Task: estimate the AM05 result for VRh3 [Pm-3m].
Answer: N(E) within ~0.2 eV of E<sub>F</sub> 0.586 states/eV per atom and mean Fermi velocity ⟨v<sub>F</sub>⟩ 4.862 10⁵ m/s

Q: What does vdW-DF2 give for NbTaMo4 [Cmmm]?
A: The N(E) within ~0.2 eV of E<sub>F</sub> is 0.486 states/eV per atom.

Q: What does rVV10 give for TiSn<sub>2</sub>S<sub>6</sub> [P-31m] (remark: doubtful)?
A: The N(E) within ~0.2 eV of E<sub>F</sub> is 0.203 states/eV per atom.

Q: What does SOGGA give for Li<sub>2</sub>AgZn [P4/mmm] (at 6 GPa)?
A: The N(E) within ~0.2 eV of E<sub>F</sub> is 0.290 states/eV per atom.

Q: What does r2SCAN+rVV10 give for zinc-blende cobalt mononitride?
A: The N(E) within ~0.2 eV of E<sub>F</sub> is 0.715 states/eV per atom and the mean Fermi velocity ⟨v<sub>F</sub>⟩ is 5.028 10⁵ m/s.

Task: estimate the PBEsol result for Pd<sub>2</sub>AgAl [P4/mmm].
Answer: N(E) within ~0.2 eV of E<sub>F</sub> 0.285 states/eV per atom, mean Fermi velocity ⟨v<sub>F</sub>⟩ 8.629 10⁵ m/s, polycrystalline shear modulus in the Voigt-Reuss-Hill approximation 55.65 GPa, polycrystalline Young's modulus (Hill) 149.5 GPa, C11 227.9 GPa and C12 109.5 GPa

Q: What does optB88-vdW give for W<sub>2</sub>IrRh [Cmmm]?
A: The N(E) within ~0.2 eV of E<sub>F</sub> is 0.516 states/eV per atom.

Task: estimate the r2SCAN-L result for tetragonal Ti₂SiPTe₂ [P4̄m2] (on the lattice of Hf2SiPTe2).
Answer: N(E) within ~0.2 eV of E<sub>F</sub> 0.330 states/eV per atom

Q: What does r2SCAN+SOC give for SrNiCuZn [R3m]?
A: The N(E) within ~0.2 eV of E<sub>F</sub> is 0.484 states/eV per atom.

Q: What does TM give for Ti<sub>3</sub>WC<sub>2</sub>As<sub>2</sub> [P3m1]?
A: The N(E) within ~0.2 eV of E<sub>F</sub> is 0.220 states/eV per atom.

Task: estimate the r2SCAN result for CaYTeSe [R3m].
Answer: N(E) within ~0.2 eV of E<sub>F</sub> 0.400 states/eV per atom, mean Fermi velocity ⟨v<sub>F</sub>⟩ 5.687 10⁵ m/s, intraband plasma frequency ω<sub>p</sub> (isotropic average) 3.830 eV, in-plane Drude plasma frequency 4.150 eV, Drude ħω_p (c-axis component) 3.091 eV and product of resistivity and electron mean free path, averaged over directions 21.01 10⁻¹⁶ Ω m²

Task: estimate the PBEsol result for HfNb<sub>3</sub>Sn<sub>2</sub> [Amm2].
Answer: N(E) within ~0.2 eV of E<sub>F</sub> 0.676 states/eV per atom